amorphous Al2O3 film surface with an areal OH density of 7.2/nm², reaction O-[C2H6ClSi]* + MoO2Cl2 → O-MoO2Cl* + [C2H6ClSi]Cl at a full inhibitor layer of dichlorodimethylsilane (bound by SiMe2Cl2 + H* → SiC2H6Cl* + HCl; 3.6 per nm²), 1.11 nm² cell, gas at 10 Pa / transition-state theory on optB88-vdW//r2SCAN+rVV10 (remark: not checked against measurements; one patch of a glass that a learned potential made; the slab has a lower form; with estimated vibrations) / Arrhenius activation energy of the reaction from the adsorbed state (400 °C): 2.15 eV / log10 of the rate constant of the reaction from the adsorbed state in s⁻¹ (400 °C): -3.7 / log10 of the reverse rate constant in s⁻¹ (400 °C): 8.7 / log10 of the reaction probability per collision (400 °C): -17.2
nickel monosilicide (Pnma), MnP-type structure, axes b < a < c, in shear on (010) along [001], other stresses relaxed / DFT (PBEsol) (remark: the same calculation in r2SCAN missed its lab check; not well converged with the k-mesh, so an early peak may not be real) / ideal shear strength (first peak of the true stress): 9.91 GPa
pristine Ir(111), surface Ir atom (bonded to 9 Ir, and to Cl of the adsorbate; level with the adsorbate-free surface's top heavy atom; one of 4 alike) beside reacted GaCl3 (split into Cl2Ga (on Ir) and Cl (on Ir)), coverage 0.98 per nm² / RPBE ΔSCF on r2SCAN+rVV10 geometries (remark: its lab check passed, but had no case like this; other products may be lower) / core-level Ir 4f7/2 binding energy (from the Fermi level, calibrated to one measured line): 60.48 eV / core-level Ir 4f7/2 binding-energy shift (relative to the substrate's own line): -0.33 eV
reaction AlCpCl2* → AlCpCl* + Cl* on Al/Rh-terminated RhAl(110) / rev-vdW-DF2 (remark: this method missed its lab check) / activation barrier from the adsorbed reactant: 0.22 eV / energy of the transition state relative to the gas-phase reactant: -2.47 eV